We ran r2SCAN on cubic Y3PS3 (Pm-3m, #221) and found that its volume is 24.4 Å³/atom.